Crystal; Case; Method; Remark; Segregation energy from the ninth atomic layer to the fifth atomic layer (negative if favourable) [eV]
H-covered InP(001)-2×2; neutral C atom on P's site, one H on each dimer, 1.39 nm² cell; HSE06-D3(BJ)//r2SCAN+rVV10; "r2SCAN+rVV10 missed its lab check; a carrier lies partly on the slab's underside; its electronic state is in doubt"; -0.10